When LaAg2SnGe (I4mm) is calculated with PET-OMAD-S (machine-learned potential), the elastic stiffness constant C44 is 34.19 GPa, the Poisson's ratio νH in the Hill approximation is 0.328, the aggregate compressional wave velocity VP is 3.752 km/s, the transverse acoustic velocity vT in polycrystalline form is 1.900 km/s and the Debye temperature ΘD from the average sound velocity is 226.2 K.
When the neutral Sb vacancy in a sheet of Cu2Sb2Se5 (36-atom supercell) is calculated with PBEsol, the density of states within about 0.4 eV of the Fermi energy is 0.432 states/eV per atom.
When Ba2Ca3Ag2 (C2/m) is calculated with HSE12s, the density of states within about 0.2 eV of the Fermi energy is 0.763 states/eV per atom.
When ordered YAuSi0.25Ge0.75 (Cm) is calculated with r2SCAN, the K0 is 98 GPa.
When the (110) facet of MgIn2Ga (I-4m2) (4.4 Å thin film) is calculated with r2SCAN, the mean nearest-neighbour distance is 2.998 angstrom, the distance between the top and bottom atomic planes of the slab is 2.830 angstrom and the shortest nearest-neighbor distance is 2.954 angstrom.
When the (101) facet of Ti4TaAl5 (P4/mmm) (8.3 Å thin film) is calculated with r2SCAN, the vacuum work function is 3.73 eV.
When a Sc atom occupying a vanadium lattice site in CrVO4-type InVO4 (1/6 substitution) is calculated with PBEsol, the energy of substitution is 3.64 eV.
When Ba2HgSb2 (Cmc21) is calculated with PBEsol (remark: doubtful: the gap is so narrow that the bands may be crossed or inverted), the calculated Eg^dir is 0.095 eV.
When a Sn atom occupying an In lattice site (site 1 of 8) in ordered InP0.75Sb0.25 (P1) (1/16 substitution) is calculated with r2SCAN, the energy of substitution is 1.20 eV.
When the (110) facet of TaCu2Al (P4/mmm) (10.1 Å thin film) is calculated with r2SCAN+SOC, the density of states within about 0.2 eV of the Fermi energy is 0.556 states/eV per atom.
When the (10-10) surface of WCo (R-3m) (3.9 Å film) is calculated with HSE06 (remark: doubtful: it includes the strain energy of another functional's geometry), the surface energy per unit area is 2.96 J/m².
When SnPt3S8 (P-3m1) is calculated with TASK, the average electron effective mass is 0.50 m0.